Compound  Space group  System  Method  Remark  Result
α-alumina  #167  Ge incorporated on the Al sublattice adjacent to Mg incorporated on the Al sublattice, most stable geometry for each charge state  r²SCAN  not checked against measurements  lowest eigenvalue of the elastic dipole tensor in charge state 0 (positive for lattice expansion) 7.4 eV; P_2 (q = 0), elastic dipole tensor eigenvalue with P_1 ≤ P_2 ≤ P_3 (positive for expansion) 9.0 eV; largest principal value of the elastic dipole tensor in charge state 0 (positive for lattice expansion) 9.0 eV
monoclinic HfO2  P21/c  Ca on Hf's site next to Nb on Hf's site, in its lowest form at each charge  r²SCAN  not checked against measurements  minimum principal component of the elastic dipole tensor, charge state -1, Fermi level at the valence band maximum (positive for expansion) 2.1 eV; intermediate principal value of the elastic dipole tensor (positive = expansive) for charge state -1, Fermi level at the VBM 5.2 eV; largest principal value of the elastic dipole tensor in charge state -1 with the Fermi level at the VBM (positive for lattice expansion) 9.8 eV
4H-silicon carbide  -  vanadium incorporated on the Si sublattice adjacent to a missing Si atom, most stable geometry for each charge state  HSE  the spin is unsure; not checked against measurements  minimum principal component of the elastic dipole tensor, charge state -2, Fermi level at the valence band maximum (positive for expansion) 4.3 eV; intermediate principal value of the elastic dipole tensor (positive = expansive) for charge state -2, Fermi level at the VBM 6.0 eV; largest principal value of the elastic dipole tensor in charge state -2 with the Fermi level at the VBM (positive for lattice expansion) 9.7 eV
wurtzite aluminum nitride  -  Hf incorporated on the Al sublattice adjacent to Zn incorporated on the Al sublattice, most stable geometry for each charge state  r²SCAN  not checked against measurements  minimum principal component of the elastic dipole tensor, charge state +1, Fermi level at the valence band maximum (positive for expansion) 13.4 eV; intermediate principal value of the elastic dipole tensor (positive = expansive) for charge state +1, Fermi level at the VBM 15.2 eV; largest principal value of the elastic dipole tensor in charge state +1 with the Fermi level at the VBM (positive for lattice expansion) 15.5 eV
sphalerite (zinc sulfide)  -  interstitial Al, in the lowest-lying minimum on its diffusion path  HSE  a rival form or path lies close; not checked against measurements  minimum principal component of the elastic dipole tensor, charge state +1, Fermi level at the valence band maximum (positive for expansion) 5.7 eV; intermediate principal value of the elastic dipole tensor (positive = expansive) for charge state +1, Fermi level at the VBM 11.1 eV; largest principal value of the elastic dipole tensor in charge state +1 with the Fermi level at the VBM (positive for lattice expansion) 11.1 eV
HfZrO₄ (HZO)  #7  W incorporated on the Hf sublattice adjacent to Y incorporated on the Hf sublattice, alloy with ordered site occupancies, energetically preferred defect structure taken separately for each charge  r²SCAN  the supercell may bias an open shell's anisotropy; not checked against measurements  minimum principal component of the elastic dipole tensor, charge state -1, Fermi level at the valence band maximum (positive for expansion) 3.7 eV; intermediate principal value of the elastic dipole tensor (positive = expansive) for charge state -1, Fermi level at the VBM 7.0 eV; largest principal value of the elastic dipole tensor in charge state -1 with the Fermi level at the VBM (positive for lattice expansion) 10.5 eV
hexagonal gallium nitride  -  Fe incorporated on the Ga sublattice adjacent to a missing N atom, most stable geometry for each charge state  r²SCAN  not checked against measurements  minimum principal component of the elastic dipole tensor, charge state +1, Fermi level at the valence band maximum (positive for expansion) -3.1 eV; intermediate principal value of the elastic dipole tensor (positive = expansive) for charge state +1, Fermi level at the VBM -0.1 eV; largest principal value of the elastic dipole tensor in charge state +1 with the Fermi level at the VBM (positive for lattice expansion) 0.6 eV
c-silicon  -  substitutional Se adjacent to interstitial Cl, most stable geometry for each charge state  r²SCAN  -  minimum principal component of the elastic dipole tensor, charge state +1, Fermi level at the valence band maximum (positive for expansion) 4.3 eV; intermediate principal value of the elastic dipole tensor (positive = expansive) for charge state +1, Fermi level at the VBM 6.1 eV; largest principal value of the elastic dipole tensor in charge state +1 with the Fermi level at the VBM (positive for lattice expansion) 33.2 eV
zinc-blende InP  F-43m  S on P's site next to a vacancy of In, in its lowest form at each charge  HSE  the spin is unsure  lowest eigenvalue of the elastic dipole tensor in charge state 0 (positive for lattice expansion) -4.1 eV; P_2 (q = 0), elastic dipole tensor eigenvalue with P_1 ≤ P_2 ≤ P_3 (positive for expansion) -4.0 eV; largest principal value of the elastic dipole tensor in charge state 0 (positive for lattice expansion) 0.6 eV
monoclinic ZrO2  P21/c  interstitial vanadium (V, which isn't a vacancy), in the lowest form on its migration path  DD-r2SCAN  a rival form or path lies close; the supercell may bias an open shell's anisotropy; not checked against measurements  minimum principal component of the elastic dipole tensor, charge state +2, Fermi level at the valence band maximum (positive for expansion) -5.7 eV; intermediate principal value of the elastic dipole tensor (positive = expansive) for charge state +2, Fermi level at the VBM 10.9 eV; largest principal value of the elastic dipole tensor in charge state +2 with the Fermi level at the VBM (positive for lattice expansion) 18.5 eV
bixbyite yttrium oxide  -  Al incorporated on the Y sublattice adjacent to F incorporated on the O sublattice, most stable geometry for each charge state  HSE  the supercell may bias an open shell's anisotropy; not checked against measurements  lowest eigenvalue of the elastic dipole tensor in charge state 0 (positive for lattice expansion) -12.2 eV; P_2 (q = 0), elastic dipole tensor eigenvalue with P_1 ≤ P_2 ≤ P_3 (positive for expansion) -8.9 eV; largest principal value of the elastic dipole tensor in charge state 0 (positive for lattice expansion) -6.9 eV
rutile tin dioxide  #136  Hg incorporated on the Sn sublattice, most stable geometry for each charge state  HSE  the supercell may bias an open shell's anisotropy; not checked against measurements  lowest eigenvalue of the elastic dipole tensor in charge state 0 (positive for lattice expansion) 4.6 eV; P_2 (q = 0), elastic dipole tensor eigenvalue with P_1 ≤ P_2 ≤ P_3 (positive for expansion) 5.6 eV; largest principal value of the elastic dipole tensor in charge state 0 (positive for lattice expansion) 8.7 eV
α-germanium  -  vacancy adjacent to interstitial H, most stable geometry for each charge state  DD-r2SCAN  the spin is unsure  minimum principal component of the elastic dipole tensor, charge state -1, Fermi level at the valence band maximum (positive for expansion) -6.7 eV; intermediate principal value of the elastic dipole tensor (positive = expansive) for charge state -1, Fermi level at the VBM -6.7 eV; largest principal value of the elastic dipole tensor in charge state -1 with the Fermi level at the VBM (positive for lattice expansion) 1.1 eV
rutile GeO2  P42/mnm  Pt on Ge's site, in its lowest form at each charge  DD-r2SCAN  not checked against measurements  lowest eigenvalue of the elastic dipole tensor in charge state 0 (positive for lattice expansion) 6.2 eV; P_2 (q = 0), elastic dipole tensor eigenvalue with P_1 ≤ P_2 ≤ P_3 (positive for expansion) 8.0 eV; largest principal value of the elastic dipole tensor in charge state 0 (positive for lattice expansion) 14.2 eV